First-principles data

When a nanosheet of SnTaS₃Se (+2% biaxial strain in its plane) is calculated with MS2 (remark: doubtful), the work function is 5.51 eV. When a nanosheet of ZrSrTe₆ (+2.4% biaxial strain in its plane) is calculated with PBEsol (remark: doubtful), the work function is 4.56 eV. When a nanosheet of Cu₂Sb₂Se₅ is calculated with LDA, the work function is 5.25 eV. When a nanosheet of ordered NbS₁.₅Se₀.₅ is calculated with r²SCAN (remark: doubtful), the work function is 6.12 eV. We ran WC on a nanosheet of Al₂ZnO₄ (remark: doubtful) and found that its work function is 2.48 eV. When a nanosheet of SnTaS₂Se₂ (+0.8% biaxial strain in its plane) is calculated with LDA (remark: doubtful), the work function is 5.48 eV. When a nanosheet of TaVAs₂Br₂ (+1% biaxial strain in its plane) is calculated with LDA (remark: doubtful), the work function is 4.25 eV. When a nanosheet of ReMoS₄ is calculated with r²SCAN, the work function is 4.64 eV.